Calculated properties

* NaScAsPO₇ (space group P1): r2SCAN meta-GGA energy of mixing from NaScAs2O7 and NaScP2O7 in the C2 structure 2.223 meV/atom